CF3 adsorbed on bare C54-TiSi2(001), coverage 0.64 per nm², intact; optB88-vdW (remark: the thin slab distorts; the surface is metastable, as it has a lower form); shortest bond from adsorbate F to surface Ti: 2.26 Å
CH2F2 on bare TiO2 anatase (101), molecular adsorption, coverage 0.86 nm⁻²; r²SCAN+rVV10; shortest bond from adsorbate F to surface Ti: 2.30 Å; largest change in C-F bond length on adsorption: 0.052 Å; largest change in C-H bond length on adsorption: -0.004 Å
F adatom on a bare Ti(0001) slab, coverage of 0.84 × 10¹⁴ cm⁻²; vdW-DF2; shortest bond from adsorbate F to surface Ti: 2.14 Å
F2 adsorbed on TiN(111), with a full layer of O in the places of the next N, and H on one O in three, coverage 1.08 per nm², reacted: split into 2 × F (on Ti), 1 F-F bond opened; vdW-DF2 (remark: an idealized termination); shortest bond from adsorbate F to surface Ti: 1.84 Å